Simulation summary

| formula | space group | method | d_NN(V–Ir) [Å] | d_NN(Zr–Ir) [Å] |
|---|---|---|---|---|
| Zr-V-Ir compound Zr2VIr3 | P63/mmc | r²SCAN | 2.54 | 2.90 |